Computed values

## dissociation of WOBr₄⁻ into WBr₄ and O⁻ in the gas phase
ωB97M-V//ωB97X-D3(BJ) results
remark: not checked against measurements; unsure, as CCSD(T) disagrees
dissociation energy at 0 K: 8.19 eV